Computed values

CaMgSi$_2$O$_6$ (amorphous), reaction Si-O + HF → Si-F + H-O of one molecule with one Si-O bond, at one 1.65 Å bond picked as typical, with the attacked Si bonded to 4 O, and the leaving O to 2 Si at an angle of 121° to the bond, with the molecule beside it, before it reacts; r2SCAN+rVV10 (remark: a learned potential made the glass; other bonds change too); distance between the attacked Si and the leaving O: 1.67 Å; Si–F_mol distance at the attacked Si: 3.64 Å; r(F_mol···H_transferred): 1.05 Å; O···H distance (leaving atom to transferred atom): 1.30 Å
amorphous SiO$_2$ with one OH group per six Si atoms (Si$_{36}$O$_{75}$H$_6$ model), reaction Si-O + H2S → Si-SH + H-O of one molecule with one Si-O bond, at one 1.59 Å bond picked as typical, with the attacked Si bonded to 4 O, and the leaving O to 2 Si at an angle of 172° to the bond, with the molecule beside it, before it reacts; r2SCAN+rVV10 (remark: the glass is a bond-switching model); distance between the attacked Si and the leaving O: 1.60 Å; Si–S_mol distance at the attacked Si: 3.25 Å; r(S_mol···H_transferred): 1.34 Å; O···H distance (leaving atom to transferred atom): 3.20 Å